[DD-PBE0 on HSE06 geometries] α-GaN, (Beᵢ + Mn_{Ga}) complex, charge +2, spin 2, about Cs symmetry, nucleus: Ga with 4 N at 1.94 to 1.98 Å, 3.15 Å from the atom with the most spin, mean of 2 alike: quadrupole coupling eQVzz/h of ⁶⁹Ga = 8.68 MHz, net spin on the atom (in its Voronoi cell) = 0.003 electrons
[HSE06] monoclinic Ga₂O₃, (Zr_{Ga} + Be_{Ga}) complex, charge +1, spin 1/2, on the Ga site with 4 O at a mean 1.84 Å and the Ga site with 6 O at a mean 2.00 Å, about C1 symmetry, nucleus: Ga with 6 O at 1.91 to 2.11 Å, 2.11 Å from the atom with the most spin: quadrupole coupling eQVzz/h of ⁶⁹Ga = 23.1 MHz, field-gradient asymmetry η = 0.12, net spin on the atom (in its Voronoi cell) = -0.006 electrons, net s spin on the atom (in its PAW sphere) = -0.003 electrons, net p spin on the atom (in its PAW sphere) = -0.006 electrons, net d spin on the atom (in its PAW sphere) = -0.001 electrons